Computed values

With optB88-vdW//r2SCAN+rVV10, we obtain for the reaction RuCp2 → C10H9Ru* + H* (by C-H scission; RuCp2 = bis(cyclopentadienyl)ruthenium) at a full inhibitor layer of butylphosphonic acid (bound by BuPO3H2 → PC4H10O3* + ½ H2; 5.7 per nm²) on clean Ru(0001) (1.57 nm² surface unit cell) (remark: not checked against measurements; a structure isn't fully relaxed; an inhibitor lifts off the surface, over an unknown barrier; from a constrained structure, not a true saddle; includes a rearrangement of the surface; the inhibitors move aside, over an unknown barrier; the reference layer relaxed to a lower form) an E$_{TS}$ relative to the separated reactants of 4.46 eV, an activation barrier relative to the adsorbed state of 5.18 eV and a ΔE‡ shift of the TS level by the inhibitor (inhibited − uninhibited, best site on each) of 6.02 eV. Calculations on the reaction Ru(tmm)(CO)3 → C7H5O3Ru* + H* (by C-H scission; Ru(tmm)(CO)3 = tricarbonyl(trimethylenemethane)ruthenium) at a full inhibitor layer of pyridine (bound by pyridine → C5H4N* + ½ H2; 4.6 per nm²), less one molecule per cell, on clean Mo(110) (1.54 nm² surface unit cell) with rev-vdW-DF2//r2SCAN+rVV10 (remark: not checked against measurements; the inhibitors move aside, over an unknown barrier) yield an E$_{TS}$ relative to the separated reactants of 0.78 eV, an activation barrier relative to the adsorbed state of 1.23 eV, a ΔE‡ shift of the TS level by the inhibitor (inhibited − uninhibited, best site on each) of 5.39 eV and a final-state energy with products adsorbed, relative to reactants at infinite separation of -0.37 eV.